Compound, Space group, System, Functional, Remark, Result
Ti₂HfS₅Se, P3m1, -, r²SCAN+rVV10, doubtful, density of states N(E) averaged over approximately E_F ± 0.2 eV 0.072 states/eV per atom
β-brass (CuZn), Pm3̄m, -, DFT-PBE, -, density of states N(E) averaged over approximately E_F ± 0.2 eV 0.252 states/eV per atom; mean magnitude of the group velocity on the Fermi surface 12.81 10⁵ m/s
Al₂FeLaO₆, Fm3̄m, -, DFT-PBEsol, not the ground state; doubtful, density of states N(E) averaged over approximately E_F ± 0.2 eV 0.293 states/eV per atom; spin polarization near the Fermi level -61.85 %
TiNbSnSrO₆, F4̄3m, +1.5% biaxial strain in the (001) plane, DFT-r2SCAN, -, density of states N(E) averaged over approximately E_F ± 0.2 eV 0.271 states/eV per atom